We ran DFT (r2SCAN) on the point defect Re<sub>Sr</sub> in cubic strontium titanium trioxide (space group Pm-3m) (remark: this charge state isn't settled) and found that its closest rhenium–oxygen distance, charge state +2 is 1.93 Å and its magnitude of the Re displacement from its lattice site for defect charge +2 is 0.98 Å.
We ran DFT (r2SCAN) on the point defect Re<sub>Ti</sub> in tetragonal lead(II) titanate (space group P4mm) and found that its closest rhenium–oxygen distance, charge state 0 is 1.94 Å and its magnitude of the Re displacement from its lattice site for defect charge 0 is 0.29 Å.
When the point defect Re<sub>Ga</sub> in alpha-gallium sesquioxide is calculated with DFT (r2SCAN), the closest rhenium–oxygen distance, charge state +1 is 2.00 Å and the magnitude of the Re displacement from its lattice site for defect charge +1 is 0.09 Å.
We ran hybrid DFT (HSE06) on the point defect Re<sub>Al</sub> in YAG (yttrium aluminium garnet) (on the 16a site with 6 O neighbours at a mean 1.92 Å) and found that its closest rhenium–oxygen distance, charge state +1 is 2.01 Å, its magnitude of the Re displacement from its lattice site for defect charge +1 is 0.00 Å, its closest rhenium–oxygen distance, charge state 0 is 2.03 Å, its magnitude of the Re displacement from its lattice site for defect charge 0 is 0.00 Å, its closest rhenium–oxygen distance, charge state -1 is 2.08 Å and its magnitude of the Re displacement from its lattice site for defect charge -1 is 0.24 Å.